Computed values

Crystal	Symmetry	Case	experiment	Functional	Remark	Result
CsH2SbO4	P21	-	-	GGA-PBE	-	shear modulus (VRH average) 6.61 GPa; E_Hill 17.34 GPa; Hill-averaged Poisson ratio 0.311; polycrystalline longitudinal elastic wave velocity v_l 2.593 km s⁻¹; transverse acoustic velocity v_T in polycrystalline form 1.358 km s⁻¹
chalcopyrite MgSiP2	I-42d	-	-	GGA-PBEsol	-	heat of formation -0.42 eV atom⁻¹
Ti₃WSi₄	#47	-	-	MACE-MPA-0 (machine-learned potential)	without LO-TO splitting	ω_max(Γ) 378 cm^-1
Ga₃ScO₆	#146	R3 atomic arrangement with 50% mixed pairs	-	GGA-PBEsol	-	unit-cell edge length a 5.084 Å; unit-cell parameter c 13.66 Å; ρ 5.702 g/cm³; average nearest-neighbor distance 1.946 Å
ordered Sc₀.₅In₀.₅N	#166	+3% isotropic strain within the (112̄0) plane	-	HSE06+SOC	-	calculated smallest direct gap 3.147 eV
paraguanajuatite (dibismuth triselenide)	-	+3% isotropic strain within the (0001) plane	unstrained Bi2Se3 (tetradymite type, R-3m): band gap 0.28 eV	PBE+D3(BJ)	doubtful: the gap is so narrow that the bands may be crossed or inverted	calculated smallest direct gap 0.016 eV
Ba₂ZnN₂	#139	-	-	LDA	-	m_e* 0.93 m₀
ZrSi₅C₃Ge₃	#156	-	-	PET-OMat-S (machine-learned potential)	-	min. optical phonon freq. at Γ (imag. as negative) -60.35 cm^-1